DFT results

## Sb-doped stepped Rh(211) (one dopant atom on the Rh site 0.7 Å below the surface)
rev-vdW-DF2 results
remark: this method missed its lab check on pure metals
substitution energy (Sb taken from gaseous SbH3 minus 3/2 H2, Rh returned to solid Rh): -3.44 eV
segregation energy (from the like site 4.5 Å deep, negative if this site is favored): -1.85 eV